DFT results

Task: estimate the SevenNet-l3i5 (machine-learned potential) result for BiCuO2 in P4mm.
Answer: formation energy per atom -0.7 eV atom⁻¹

Task: estimate the RPBE result for RbLiIBr in R3m.
Answer: formation energy per atom -1.4 eV atom⁻¹

Task: estimate the DFT-LDA result for K2ClBr in P4/mmm.
Answer: formation energy per atom -2.1 eV atom⁻¹

Q: What does DFT (PBEsol) give for Ca2Mg4PBi3 in P3m1?
A: The formation energy per atom is -0.6 eV atom⁻¹.